First-principles data

Crystal	Symmetry	Functional	Result
MgV2Br6	C2/m	r2SCAN+U+rVV10	average atomic basin volume of magnesium from Bader analysis 5.8 Å³; average atomic basin volume of vanadium from Bader analysis 12.1 Å³; average atomic basin volume of bromine from Bader analysis 33.8 Å³
Sc3Co2Ni	P4/mmm	r²SCAN	average volume per atom 15.6 Å3/atom